Compound; Symmetry; System; Theory; Remark; Heat of formation [eV/atom]; lab value
LaAl2Ge2; P-3m1, trigonal; -; PET-OMAD-S (machine-learned potential); -; -0.5; -
CuSb4AlTe8; C2/m; sheet, 1 layer; rev-vdW-DF2; -; -0.1; -
Ta2VC3; Immm, orthorhombic; -; PBE; doubtful: it includes the strain energy of another functional's geometry; -0.6; -
Na2PdF4; P2_1/c, monoclinic; -; vdW-DF-C09; -; -2.3; -
Ni8Ge5Si3; Pm, monoclinic; -; PBE; -; -0.4; -
NbS2Cl2; C2/m, monoclinic; two-dimensional (2D) nanosheet, 1-layer-thick film; PET-OMAD-S+D3(BJ) (machine-learned potential); -; -1.1; -
W2C; Pbcn; -; AM05; doubtful: it includes the strain energy of another functional's geometry; -0.1; W2C (phase not stated): formation enthalpy -6.3 kcal/mol (298 K, combustion calorimetry)
NaLaZn4P4; P2/m; -; LDA; doubtful: it includes the strain energy of another functional's geometry; -0.6; -